Task: estimate the r²SCAN+U+rVV10 result for NiCl6F2 (C2/m).
Answer: plasma energy 3.19 eV, √⟨v_F²⟩ 5.22 ×10⁵ m/s, product of resistivity and mean free path 26.3 ×10⁻¹⁶ Ω m², min. plasma freq. 0.19 eV, maximum Drude plasma frequency 5.47 eV and ρ0λ along the best axis 8.95 ×10⁻¹⁶ Ω m²